| Crystal | Symmetry | Functional | Remark | Result |
|---|---|---|---|---|
| Fr2U3Se8 | #12 | r2SCAN+rVV10 | - | density 5.90 g/cm^3; DFT+SOC formation energy -1.425 eV per atom |
| Ca2Pd4Sn3Bi | #115 | r²SCAN | - | density 7.71 g/cm^3 |
| SnNbF7 | #11 | r2SCAN+rVV10 | - | density 4.81 g/cm^3 |
| Au2B2SeS3 | #5 | r²SCAN | - | density 7.33 g/cm^3 |
| Sr2CaPt4Sb3 | #115 | r²SCAN | - | density 9.50 g/cm^3 |
| WMo2Te4S2 | P3m1 | r2SCAN+rVV10 | - | density 7.45 g/cm^3 |
| Ca2Bi2O2Se3 | C2/m | r²SCAN | elastically unstable | density 6.13 g/cm^3 |
| U2Cu4As5 | #139 | r²SCAN | - | density 9.32 g/cm^3 |